{"compound": "TiMo3V2N6", "space_group": "P3m1, #156", "method": "PBEsol", "energy of formation [eV/atom]": -1.04}
{"compound": "HgScAu", "space_group": "P6_3/mmc, #194", "method": "r²SCAN", "energy of formation [eV/atom]": -0.62}